Simulation summary

Formula & System & Theory & Remark & Solute binding energy relative to a substitutional site in bulk Ru, negative if bound [eV] \\
\hline
Ta at the Σ7 (0001) twist grain boundary in hcp Ru & most compressed Ru substitutional site, solute coverage 1/1.33 nm⁻² & r²SCAN & this method missed its lab check & -0.02 \\